Compound & Space group & Case & Method & Result \\
\hline
Ni2Cu3 & C2/m & (001) surface, 7.9 Å film & DFT (r2SCAN) & work function Φ 4.43 eV \\
In$_{3}$AsSb$_{2}$ & P3m1, trigonal & (11$\bar{2}$0) facet, 9.0 Å thick & SevenNet-0 (machine-learned potential) & surface energy γ 0.32 J m⁻² \\
NbWMoSi$_{6}$ & Fmm2, orthorhombic & - & DFT-PBEsol & E$_{form}$ -0.54 eV atom⁻¹ \\
ordered PtPdGe$_{0.5}$Si$_{1.5}$ & Pm, monoclinic & Bi$_{\mathrm{Si}}$ (site 3 of 3), with 16.7% bismuth and -1.6% equibiaxial strain parallel to (001) in the ordered crystal's frame & DFT-PBEsol & electronic density of states near the Fermi level (within about 0.4 eV) 0.371 states/eV per atom \\